Simulation summary

diffusion of subsurface N toward the Ru(0001) surface, subsurface (up to 2.15 Å deep) → surface, most stable site of each, for the weakest-bound N at 5.2 atoms/nm² (3/cell), others still adsorbed | RPBE + harmonic transition-state theory on rescaled rev-vdW-DF2 geometries and vibrations (remark: not checked against measurements) | log₁₀ rate constant (s⁻¹) at 200 °C: 3.6 | log₁₀ rate constant (s⁻¹) at 300 °C: 5.3 | log₁₀ rate constant (s⁻¹) at 400 °C: 6.5
Ta-site Mg in amorphous Ru50Ta50, averaged over sites | PBEsol on r²SCAN geometries (remark: the same calculation in r2SCAN missed its lab check; a learned potential made the glass; only 2 sites gave a value; sites were chosen for an easy hop of the host's atom) | Q − Q_self for the vacancy hop, with Ta as the self-diffusing atom (barrier difference less binding): -0.70 eV
Al3 Nb1 in No. 139, O atoms dispersed at random in the lattice interstices, D0₂₂ structure, 3.1 defects per 100 lattice sites | r²SCAN on PBEsol geometries | DOS at EF: 0.097 states/(eV atom)
InGaZnO4 (amorphous, quench rate = 3 K/ps), O atom (bonded to 2 In and 1 Ga at 1.85 to 2.21 Å), melt-quench model no. 8, without defects | HSE06 on r²SCAN geometries (remark: such values missed their lab check; a learned potential made the glass) | ¹⁷O quadrupolar coupling constant C_Q: 5.89 MHz
amorphous HfO2 with 6.7 OH per 100 Å² of surface, reaction O-H* + Hf(OtBu)4 → O-Hf(OtBu)3* + tBuOH (Hf(OtBu)4 = tetrakis(tert-butoxo)hafnium) at a full inhibitor layer of (dimethylamino)trimethylsilane (bound by SiMe3(NMe2) + H* → SiC3H9* + C2H7N; 2.5 per nm²), cell footprint 1.19 nm² | r²SCAN+rVV10 (remark: a surface atom is drawn up, over an unknown barrier; one patch of a glass that a learned potential made) | smaller reactive H-O separation at the transition state: 1.20 angstrom | longer of the two H-O distances involved in the reaction at the transition state: 1.23 angstrom | smaller reactive Hf-O separation at the transition state: 2.17 angstrom | longer of the two Hf-O distances involved in the reaction at the transition state: 2.18 angstrom
an isolated pair of neutral Te atoms, lowest electronic state found, head-on collision, by centre-of-mass energy | scalar-relativistic PBE0 (remark: not checked against measurements) | minimum internuclear distance at a collision energy of 1000 eV: 0.744 angstrom | minimum internuclear distance at a collision energy of 3000 eV: 0.534 angstrom
gaseous ZrCl4(CO), name: carbonyltetrachlorozirconium | binary-encounter-Bethe (BEB) theory on Hartree-Fock orbitals with an ωB97M-V threshold (remark: not checked against measurements; Hartree-Fock's electronic state may differ from DFT's) | peak value of the total electron ionisation cross-section Q_ion: 17.7 Å² | electron ionization (EI) cross-section peak energy: 76 eV
gaseous In(C5Me5)Me2, name: dimethyl(pentamethylcyclopentadienyl)indium | ωB97M-V//ωB97X-D3(BJ) | C(2p) character of the hole left by vertical ionisation: 85 % | H(1s) character of the hole left by vertical ionisation: 9 % | r_rms of the orbital vacated on vertical ionisation: 2.2 angstrom
electron-impact cracking of GaF2(NH2) gas to GaF(NH2)⁺ + F + 2e⁻ | CCSD(T)//ωB97X-D3(BJ) (remark: not checked against measurements) | minimum energy thermochemically required for the reaction at 0 K: 13.38 eV
an isolated pair of neutral Na and Se atoms, lowest electronic state found, head-on collision, by centre-of-mass energy | scalar-relativistic r²SCAN (remark: not checked against measurements) | minimum internuclear distance at a collision energy of 1000 eV: 0.4539 angstrom | minimum internuclear distance at a collision energy of 3000 eV: 0.2991 angstrom
pre-reaction complex of the gas-phase protolysis BCl3 + HN(CH3)2 → BCl2N(CH3)2 + HCl, singlet state | ωB97X-D3(BJ) | distance between the B and Cl atoms whose bond is broken in the reaction: 1.84 angstrom | Mayer bond order of the B–Cl bond broken in the reaction: 1.15 | distance between the H and N atoms whose bond is broken in the reaction: 1.02 angstrom | Mayer bond order of the H–N bond broken in the reaction: 0.93 | boron–nitrogen distance for the bond that the reaction forms: 1.63 angstrom | B–N Mayer BO (bond made in the reaction): 0.81
methylated amorphous SiO2 with 2.8 Si-CH3/nm² and 1.4 OH/nm² (model of SiOCH), HfCl4 adsorbed on a full inhibitor layer of (dimethylamino)trimethylsilane (bound by SiMe3(NMe2) + H* → SiC3H9* + C2H7N; 0.7 per nm²), 1.45 nm² supercell, gas pressure 10 Pa | transition-state theory on ωB97M-V//r²SCAN+rVV10 (remark: not checked against measurements; one patch of a glass that a learned potential made; the slab may have a lower form; with estimated vibrations) | lg θeq for molecular adsorption at 250 °C, with no reactions considered: -8.7
borophosphosilicate glass (BPSG) with 3 B and 2 P atoms per 14 Si atoms (Si28B6P4O75 cell), one H2O molecule, site: bottleneck of one cell, ring atoms: 8 Si, 2 B, 1 P, 11 O, center to nearest atom of undisturbed glass: 2.04 Å, closest contact: H–O 1.58 Å | PBE0-D3(BJ) on r²SCAN+rVV10 geometries (remark: not checked against measurements; the glass is a bond-switching model; a lower path may be missing) | bottleneck energy of the easiest permeation path through the glass, relative to the permeant in vacuum: 0.23 eV | diffusion barrier (highest point on the lowest-barrier path through the glass, relative to the lowest-energy site): 0.85 eV
β-Si3N4 in P63/m, interstitial Ir, net spin 2 μB at charge +1 and 1 μB at charge 0 | HISS (remark: from an extrapolated curve; such barriers missed their lab check, and real ones can be far lower) | classical barrier to hole trapping by the defect in charge state 0, from configuration-coordinate curves: 1.30 eV
La-doped wurtzite Al0.67Sc0.33N with La on 4.17% of cation sites, fully relaxed, single Al30Sc16La2N48 SQS | r2SCAN (remark: the same calculation in r2SCAN+rVV10 missed its lab check) | electromechanical coupling coefficient k_t²: 17.5 %
the aqueous cleavage of the Si-H bond of SiH(SiH3)2-H (a cluster model of silicon) by acid hydrolysis with H3O⁺, 3 further explicit waters, etchant at 1 mol/L, direct path with no adduct | ωB97M-V/SMD//B3LYP-D4 (remark: this method missed its lab check; probably too high, as the hydronium must stay beside the bond) | reactant complex (RC) electronic energy relative to infinitely separated reactants: -19.0 kJ/mol | electronic energy of the transition state relative to the separated reactants (Si-O forms, Si-H breaks and 2 H transfers): 80.5 kJ/mol | ΔEel(separated reactants → product complex): -34.4 kJ/mol